Within B3LYP, BAl$_6$Sb$_6$As in R3m is found to have a computed lowest direct bandgap of 0.731 eV.